DD-PBE0 run on interstitial O in amorphous In-Zn oxide (In:Zn = 2:1), at a site where it rests at charge 0 as a peroxide ion, with O bonded to In at 2.07 Å, In at 2.37 Å, and O bonded to Zn at 2.02 Å, In at 2.26 Å, In at 2.28 Å, Fermi level at the conduction band minimum, against ½O2 (remark: a learned potential made the glass; not checked against measurements, and a related check on crystals missed; a single hole may be bound too weakly; one site in one model; includes a lasting rearrangement of the glass) finished: E_form, charge state -1 = 0.37 eV